First-principles data

## isolated slab with 6 metal-atom layers built from bulk P21/c ZrO2 in the (010) orientation, double-sided H2O adsorption, 2 per side per 27 Å² cell
r2SCAN+rVV10 results
remark: not checked against measurements; sensitive to the arrangement of H
average bond distance in metal layer 1 counting from the face with the higher vacuum energy: 2.145 Å
average bond distance in metal layer 2 counting from the face with the higher vacuum energy: 2.146 Å
average bond distance in metal layer 3 counting from the face with the higher vacuum energy: 2.144 Å
average bond distance in metal layer 4 counting from the face with the higher vacuum energy: 2.144 Å
average bond distance in metal layer 5 counting from the face with the higher vacuum energy: 2.145 Å
average bond distance in metal layer 6 counting from the face with the higher vacuum energy: 2.141 Å

## T-phase (P42/nmc) HfO2 (101) film with 5 layers of metal ions and vacuum on both sides, indices for (a, b, c) = (3.6, 3.6, 5.2) Å, substitutional NH on O sites, 4 per 45 Å² on each side
r2SCAN+rVV10 results
remark: not checked against measurements; it may have no barrier to the lower form; only metastable
average bond distance in metal layer 1 counting inward from the surface (mean of top and bottom): 2.210 Å
average bond distance in metal layer 2 counting inward from the surface (mean of top and bottom): 2.155 Å
average bond distance in metal layer 3 counting inward from the surface (mean of top and bottom): 2.153 Å

## T-phase (P42/nmc) Hf0.5Zr0.5O2 (001) film with 8 layers of metal ions and vacuum on both sides, indexed with a = 3.6 Å, b = 3.6 Å, c = 5.2 Å, alternating Hf/Zr layers, no adsorbates
r2SCAN+rVV10 results
remark: not checked against measurements
average bond distance in metal layer 1 counting inward from the surface (mean of top and bottom): 2.049 Å
average bond distance in metal layer 2 counting inward from the surface (mean of top and bottom): 2.112 Å
average bond distance in metal layer 3 counting inward from the surface (mean of top and bottom): 2.135 Å
average bond distance in metal layer 4 counting inward from the surface (mean of top and bottom): 2.142 Å